* Y₃Ru in #62: r2SCAN Fermi velocity vF 2.34 10⁵ m/s
* La₃Pt₂ in #148: r2SCAN Fermi velocity vF 2.32 10⁵ m/s
* CaPtAl in #62: r2SCAN Fermi velocity vF 5.48 10⁵ m/s
* CaPtCd₂ in #62: r2SCAN Fermi velocity vF 5.22 10⁵ m/s
* TcAs in #190: r2SCAN Fermi velocity vF 2.30 10⁵ m/s
* LaPtCd in #189: r2SCAN Fermi velocity vF 3.75 10⁵ m/s
* L12 YPd₃: r2SCAN Fermi velocity vF 7.14 10⁵ m/s
* Sc₅Pt₂Sb in #140: r2SCAN Fermi velocity vF 1.83 10⁵ m/s
* CaPd3 in Pm-3m: r2SCAN Fermi velocity vF 4.29 10⁵ m/s
* Y3Ru2Si3 in Cmcm: r2SCAN Fermi velocity vF 3.10 10⁵ m/s
* TaNi₄ in #87: r2SCAN Fermi velocity vF 1.78 10⁵ m/s